| Formula | Space group | Method | Energy of mixing from Sr2RuH6 and Ca2RuH6 in the Fm-3m structure [meV/atom] |
|---|---|---|---|
| SrCaRuH₆ | F4̄3m | r²SCANh | 11.57 |